| Crystal | Space group | measured | Method | E_form [eV atom⁻¹] |
|---|---|---|---|---|
| monoclinic Mg1 Se3 Si1 | P21 | - | r2SCAN+rVV10 | -0.8 |
| triclinic H1 Na1 O5 Si2 | P1 | - | r2SCAN | -2.5 |
| hexagonal Be3 La1 Ni2 | P6/mmm | - | r2SCAN | -0.2 |
| cubic Ge4 Pt4 Ti3 | P-43m | - | r2SCAN | -0.6 |
| triclinic BGGS | P1 | - | r2SCAN+rVV10 | -1.1 |
| tetragonal Cu1 Hf2 Ir5 | I4/mmm | - | PBE | -0.7 |
| β-Ca2SiO4 | P21/c | formation enthalpy = -2255 kJ/mol (β (larnite), 298.15 K) | r2SCAN | -3.3 |
| monoclinic Co2 Cu1 F9 | C2 | - | r2SCAN+U | -2.0 |
| monoclinic vanadium oxydifluoride | Cc | - | r2SCAN+U | -2.9 |
| tetragonal calcium selenogallate | I-4 | - | rev-vdW-DF2 | -1.0 |
| tetragonal B1 O4 Pa1 | I41/amd | - | r2SCAN | -3.3 |
| triclinic Br1 Cl3 Pd2 | P1 | - | r2SCAN+rVV10 | -0.6 |